Calculated properties

SrCaIr4Ge4 [Cmmm], +1.5% biaxial strain in the (001) plane by PET-OMat-S (machine-learned potential) -> wavenumber of the lowest-lying optical phonon at the Brillouin zone centre (negative if imaginary) 66.89 cm-1
Ba2CuO3 [Immm] by r2SCAN+D4 -> density of states N(E) averaged over approximately EF ± 0.2 eV 0.115 states/eV per atom
Ti3Co [P6_3/mmc], on the lattice of Ti3Ga by PET-OMat-S (machine-learned potential) (remark: without LO-TO splitting) -> highest-frequency Γ mode without LO–TO splitting 288 cm-1
BaMgPtO3 [C2/m] by DFT (PBEsol) -> wavenumber of the lowest-lying optical phonon at the Brillouin zone centre (negative if imaginary) 48.74 cm-1
MgCd3Hg2Te6 [P3m1] by N12 -> formation energy -0.3 eV per atom
In5GaAs2P4 [C2] by HSE06 hybrid DFT -> formation energy -0.4 eV per atom
MnRuSn4 [I422] by HSE06 hybrid DFT -> density of states N(E) averaged over approximately EF ± 0.4 eV 0.379 states/eV per atom, degree of spin polarisation around EF -17.02 %, highest zone-center phonon frequency of the computed cell 222.0 cm-1, maximum spin magnetic moment on a single atom 4.029 Bohr magnetons, enthalpy of mixing ΔH_mix from the I4/mcm end members MnSn2 and RuSn2 -29.56 meV atom⁻¹
Ba6Sr2MgCa3 [Imm2], +1.5% uniaxial strain along [100] by r2SCAN meta-GGA -> total energy per atom referenced to zero strain 0.602 meV atom⁻¹, applied uniaxial stress (σ > 0 for tension) 0.238 GPa